formula	symmetry	system	theory	computed smallest direct gap [eV]
AsO₁₀PSb₂	C2, No. 5	ε_[001] = -1.5%, uniaxial	DFT-PBE	2.264